Calculations on andalusite (Al<sub>2</sub>O<sub>5</sub>Si) with HSE06 hybrid DFT yield a calculated smallest direct gap of 6.831 eV and a median energy of the optical transitions of 15.27 eV. Experiment gives it a band gap of 9.2 eV (andalusite, 300 K, normal-incidence specular reflectance).
Calculations on Al<sub>2</sub>O<sub>6</sub>SrZr in No. 155 (in the unit cell of BaAl<sub>2</sub>ZrO<sub>6</sub>) with r2SCAN meta-GGA yield a calculated smallest direct gap of 3.891 eV.
Calculations on C<sub>6</sub>HF<sub>5</sub>O in No. 9 with rVV10 yield a calculated smallest direct gap of 2.671 eV.
Calculations on InSiS3 in P-31m (+1% uniaxial strain along [1-100]) with r2SCAN+D3(BJ) yield a calculated smallest direct gap of 2.359 eV.
Calculations on C3F5AuClN in P21/m with HSE06+D3 yield a calculated smallest direct gap of 4.529 eV.
Calculations on BaH<sub>12</sub>Sn<sub>2</sub>Sr in No. 166 with HSE06 hybrid DFT yield a calculated smallest direct gap of 3.298 eV.
Calculations on C<sub>5</sub>H<sub>7</sub>Cl<sub>2</sub>N<sub>5</sub> in No. 62 with sX-LDA yield a calculated smallest direct gap of 3.643 eV.
Calculations on KS in P-62m with HSE06 hybrid DFT yield a calculated smallest direct gap of 2.984 eV.
With GW (G0W0@PBE), we obtain for Mg<sub>4</sub>S<sub>2</sub>SeTe in No. 156 (under biaxial strain of +2% in the (0001) plane, other dimensions fixed) a calculated smallest direct gap of 2.799 eV.
With HSE06+D3, we obtain for CS<sub>2</sub> in No. 64 (under 1.5 GPa pressure) a calculated smallest direct gap of 3.725 eV and a hole mass (harmonic mean over directions) of 1.045 m_e.
With rVV10, we obtain for C<sub>3</sub>H<sub>3</sub>BrN<sub>2</sub>O<sub>3</sub> in No. 11 (under 6 GPa pressure) a calculated smallest direct gap of 2.462 eV.
Calculations on CsIn<sub>3</sub> in No. 119 with HSE06 hybrid DFT yield a calculated smallest direct gap of 0.398 eV.